Simulation summary

* single Cu adatom on Ta(110) with 0.25 ML Zn substituted into the top layer: r²SCAN+rVV10 (remark: the added element's arrangement is assumed) ΔE for adatom–surface atom exchange -0.150 eV
* lone molybdenum adatom on a pseudomorphic Pt monolayer film on W(110): r²SCAN+rVV10 (remark: functionals disagree on its spin; the added element's arrangement is assumed) ΔE for adatom–surface atom exchange -1.339 eV
* single W atom adsorbed on Mo(100): DFT (PBEsol) (remark: probably depends on the cell's size) ΔE for adatom–surface atom exchange -0.233 eV
* single Ru atom adsorbed on Cu(100): r²SCAN+rVV10 ΔE for adatom–surface atom exchange -0.702 eV
* a single Ir adatom on fcc Co(100): RPBE ΔE for adatom–surface atom exchange -0.293 eV
* a single Ru adatom on Ru(0001) with Ge in a quarter of its top layer: DFT (PBEsol) (remark: the added element's arrangement is assumed) ΔE for adatom–surface atom exchange -2.073 eV
* single Al adatom on Al(111) with 25% of the surface-layer atoms replaced by In: r²SCAN+rVV10 (remark: the added element's arrangement is assumed) ΔE for adatom–surface atom exchange -0.551 eV